Calculations on an O atom (bonded to 4 In; 2.88 Å from the defect) at an O vacancy holding one H (charge -1; as H on metal; the missing O was bonded to 4 In; nearest metals In at 2.2 Å, In at 2.2 Å, In at 2.2 Å, In at 2.3 Å and In at 3.6 Å) in In-Ga-Zn oxide (amorphous, 10:1:1 metal atomic ratio) with LAK on r2SCAN geometries (remark: such values missed their lab check; a learned potential made the glass; it may ionize in a larger cell; metals trap two of the electrons, and in HSE06 such forms are almost never as stable as charge +1) yield a ¹⁷O C_Q of -0.58 MHz.

With HSE06 on r2SCAN geometries, we obtain for an O atom (bonded to 2 In and 1 Ga; 2.95 Å from the defect) at an O vacancy holding two H (charge +2; as one H on metal and a hydroxyl; the missing O was bonded to 2 In and 2 Zn; nearest metals In at 2.0 Å, In at 2.2 Å, Zn at 2.2 Å, Zn at 2.3 Å and Ga at 3.4 Å) in low-density a-InGaZnO4 (ρ = 5.24 g/cm³) (remark: such values missed their lab check; a learned potential made the glass) a ¹⁷O C_Q of 5.49 MHz.

Calculations on an O atom (bonded to 1 In and 2 Zn; 2.93 Å from the defect) at interstitial H (charge -1; as a hydroxyl; nearest metals Zn at 2.2 Å, In at 2.4 Å, In at 2.6 Å, In at 2.7 Å and Ga at 3.0 Å) in amorphous In-Ga-Zn oxide (In:Ga:Zn = 3:1:2) with LAK on r2SCAN geometries (remark: such values missed their lab check; a learned potential made the glass; metals trap two of the electrons, and in HSE06 such forms are almost never as stable as charge +1) yield a ¹⁷O C_Q of 2.40 MHz.

Calculations on an O atom (bonded to 4 Zn; 3.26 Å from the defect) at an O vacancy holding one H (charge -1; as H on metal; the missing O was bonded to 4 Zn; nearest metals Zn at 1.1 Å, Zn at 1.6 Å, Zn at 2.2 Å, Zn at 3.2 Å and Zn at 3.3 Å) in In-Ga-Zn oxide (amorphous, 1:1:4 metal atomic ratio) with HSE06 on r2SCAN geometries (remark: such values missed their lab check; a learned potential made the glass; metals trap two of the electrons, and in HSE06 such forms are almost never as stable as charge +1; includes a lasting rearrangement of the glass) yield a ¹⁷O C_Q of -2.19 MHz.